{"compound": "TlV5S8", "space_group": "Cm", "method": "r2SCAN and PBEsol+U", "remark": "signs depend on the cell's orientation", "piezoelectric polarisation per unit strain, e11 [C/m2]": 0.16, "piezoelectric polarisation per unit strain, e12 [C/m2]": 0.12, "piezoelectric polarisation per unit strain, e13 [C/m2]": -0.12, "piezoelectric polarisation per unit strain, e15 [C/m2]": -0.03, "piezoelectric polarisation per unit strain, e24 [C/m2]": -0.17, "piezoelectric polarisation per unit strain, e26 [C/m2]": 0.19}
{"compound": "hexagonal Mo1 Se2 Te2 W1", "space_group": "P-6m2", "method": "r2SCAN+rVV10 and r2SCAN", "remark": "signs depend on the cell's orientation", "piezoelectric polarisation per unit strain, e22 [C/m2]": 0.15}
{"compound": "hexagonal La4 O1 Se6 V1", "space_group": "P63mc", "method": "r2SCAN and PBEsol+U", "remark": "signs depend on the cell's orientation", "piezoelectric polarisation per unit strain, e15 [C/m2]": -0.21, "piezoelectric polarisation per unit strain, e31 [C/m2]": -0.05, "piezoelectric polarisation per unit strain, e33 [C/m2]": -0.24}
{"compound": "Sr3YCr2O8", "space_group": "P1", "method": "r2SCAN+U and HSE06", "remark": "signs depend on the cell's orientation", "piezoelectric polarisation per unit strain, e31 [C/m2]": 0.06, "piezoelectric polarisation per unit strain, e32 [C/m2]": -0.03, "piezoelectric polarisation per unit strain, e33 [C/m2]": -0.02, "piezoelectric polarisation per unit strain, e34 [C/m2]": -0.03, "piezoelectric polarisation per unit strain, e35 [C/m2]": -0.02, "piezoelectric polarisation per unit strain, e36 [C/m2]": 0.09}
{"compound": "monoclinic Cu1 Fe1 O12 V4", "space_group": "C2", "method": "r2SCAN+U and HSE06", "remark": "signs depend on the cell's orientation", "piezoelectric polarisation per unit strain, e34 [C/m2]": -0.11, "piezoelectric polarisation per unit strain, e36 [C/m2]": -0.02}
{"compound": "cubic Ag1 Bi5 Se8", "space_group": "F-43m", "method": "r2SCAN+rVV10 and r2SCAN", "remark": "signs depend on the cell's orientation", "piezoelectric polarisation per unit strain, e14 [C/m2]": -0.01}
{"compound": "trigonal Ba1 Ir1 Mn1 O6", "space_group": "P312", "method": "r2SCAN+U and HSE06", "remark": "signs depend on the cell's orientation", "piezoelectric polarisation per unit strain, e14 [C/m2]": -0.17, "piezoelectric polarisation per unit strain, e22 [C/m2]": 0.06}
{"compound": "orthorhombic Ba2 Bi2 Sr1", "space_group": "Cmc21", "method": "r2SCAN+rVV10 and r2SCAN", "remark": "signs depend on the cell's orientation", "piezoelectric polarisation per unit strain, e15 [C/m2]": 0.20, "piezoelectric polarisation per unit strain, e24 [C/m2]": -0.02, "piezoelectric polarisation per unit strain, e31 [C/m2]": 0.31, "piezoelectric polarisation per unit strain, e32 [C/m2]": -0.24, "piezoelectric polarisation per unit strain, e33 [C/m2]": 0.38}